Compound  Space group  Case  Functional  Result
cubic rubidium magnesium fluoride  -  -  DFT-r2SCAN  high-frequency dielectric constant 2.14; lowest Γ-point optical vibrational wavenumber 155 cm⁻¹; wavenumber of the highest vibrational mode at the Brillouin zone center with TO–LO splitting 507 cm⁻¹; mean wavenumber of the polar vibrational modes 219 cm⁻¹
BaAl2TeI6  P-1  -  r²SCAN+rVV10  calculated VBM–CBM gap 3.44 eV
AcNaS2  I41/amd  -  r²SCAN+rVV10  net magnetic moment μ 0.00 μ_B/atom
lautite (CuAsS)  -  -  LAK  calculated LAK direct–fundamental gap difference 0.32 eV
Pt2SrSi2  P4/nmm  -  DFT-r2SCAN  mass per unit volume 9.68 g/cc; formation energy with respect to competing phases 29 meV/atom; cohesive energy E_c 5.47 eV per atom; DOS(E_F) 0.41 per eV per atom
Li2MgGeO4  C2/m  -  DFT-r2SCAN  E_form -2.31 eV per atom
BeICl  Cmmm  temperature: 300, bands: hse06, carriers: holes, doping: 19  perturbation theory (r²SCAN)  high-frequency dielectric constant used as input to AMSET 3.3
NiNaSe  P4/nmm  ISPIN = 1  DFT-r2SCAN  E_form -0.56 eV per atom